Computed values

When the Ti-Hf pair (Ti_Al–Hf_Al) in wurtzite aluminum nitride in P63mc (charge -1, spin 3/2, about C1 symmetry, nucleus: Al with 4 N at 1.82 to 1.91 Å, 3.18 Å from the atom with the most spin) is calculated with HSE06 (remark: the ground state is unsure; the isotropic part lacks core polarization), the ²⁷Al isotropic hyperfine coupling constant is 12.2 MHz and the axial part b of the aluminum-27 hyperfine interaction (A∥ = A_iso + 2b) is 0.72 MHz.
We ran DD-PBE0 on HSE06 geometries on the Mg-Ca pair (Mg_Al–Ca_Al) in alpha-alumina (charge -1, spin 1/2, about C1 symmetry, nucleus: Al with 6 O at 1.85 to 1.98 Å, 1.85 Å from the atom with the most spin) (remark: the isotropic part lacks core polarization) and found that its ²⁷Al isotropic hyperfine coupling constant is -12.7 MHz and its axial part b of the aluminum-27 hyperfine interaction (A∥ = A_iso + 2b) is 0.99 MHz.